Computed values

Crystal	Symmetry	System	Method	Remark	Result
O8 Si1 Ti1 Zr2	Cmmm, #65	-	DFT-r2SCAN	-	calculated band gap 2.06 eV
Bi2TlAlO6	P4/mmm	-	CHGNet 0.3.0 (machine-learned potential)	without LO-TO splitting	top zone-centre optical mode 854 cm⁻¹
ordered Sn₀.₅Ge₀.₅	Pmm2, #25	-2% uniaxial strain parallel to [010]	SevenNet-l3i5 (machine-learned potential)	-	V/N 29.0 Å3/atom
chalcopyrite lithium indium ditelluride	-	ε_biax = +4.5% in the (001) plane	DFT-PBE	-	V/N 35.1 Å3/atom
Ru2 S7 Sr3	C2/m, #12	P = 1 GPa	r2SCAN+rVV10	doubtful	DOS near E_F (about ±0.4 eV) 0.492 states/eV per atom
Ag2 Ge1 S3	Cmc2₁, #36	-	rSCAN	-	electron effective mass m* 0.17 m_0
ordered GeS₀.₂₅Se₀.₇₅	Pm, #6	P = 1 GPa	rev-vdW-DF2	-	unit-cell parameter a 4.297 Å; cell length b 3.831 Å; c 10.75 Å; calculated density 5.250 g cm⁻³; avg. NN distance r_NN 2.538 Å; minimum first-shell distance around Ge 2.431 Å
NbZr3O8	Pmmm	-	DFT-r2SCAN	-	E_form -3.38 eV per atom
Al3AsSb2	P3m1	-1.5% uniaxial strain along [11-20]	PET-OMat-S (machine-learned potential)	-	ΔE vs. the undeformed cell 1.674 meV/atom; uniaxial stress (+ tensile, − compressive) -1.266 GPa
Al1 As2 Ga3 P2	I2₁2₁2₁, #24	-	r2SCAN+D3(BJ)	doubtful: it includes the strain energy of another functional's geometry	relative energy E_rel (reference: Pmm2 ordering) 0.427 meV/atom
GeBi2Se2Te2	R3m	-	DFT-PBEsol	-	V/N 27.7 Å3/atom
Al1 Ga5 N6	Cm, #8	ε_biax = -3% in the (001) plane	DFT-PBE	-	calculated band gap 2.18 eV